Simulation summary

Q: What does RPBE give for H at the fcc Cu Σ13(431)[1̄11] STGB (segregant areal density 1.02 nm^-2) (remark: the same calculation in r2SCAN missed its lab check)?
A: The segregation energy from its most stable site in bulk Cu (negative if bound) (most stable site) is -0.16 eV.